PBE predicts that Pt2KSi2 (I4/mmm, No. 139) has a formation energy of -0.49 eV per atom.